First-principles data

When ordered In0.2Al0.8P0.2Sb0.8 (I-4) is calculated with DFT-PBEsol (remark: doubtful), the ε_s is 14. When scheelite-type YAsO4 (I41/a) is calculated with DFT-PBEsol, the ε_s is 13. We ran DFT-PBEsol on CsRbPdH4 (I-4m2) and found that its ε_s is 7. When Ag3Al2O6Sc (C2/m) is calculated with DFT-PBEsol, the ε_s is 12. When KNb3O9Rb2 (P3m1) is calculated with DFT-PBEsol, the ε_s is 31. When C3CaMg (Pmn21) is calculated with DFT-PBEsol, the ε_s is 13. When O6Ra2SbSc (Fm-3m) is calculated with DFT-PBEsol, the ε_s is 22. We ran DFT-PBEsol on chalcopyrite cadmium silicon arsenide (remark: doubtful) and found that its ε_s is 16. We ran DFT-PBEsol on Cu3In2O6Sc (C2/m) (remark: doubtful) and found that its ε_s is 11. When MgZn5GeO8 (Immm) is calculated with DFT-PBEsol, the ε_s is 16. We ran DFT-PBEsol on In2MgS2Te2 (C2) (remark: doubtful) and found that its ε_s is 11. When Sr2HfSnO6 (I4/m) is calculated with DFT-PBEsol, the ε_s is 24.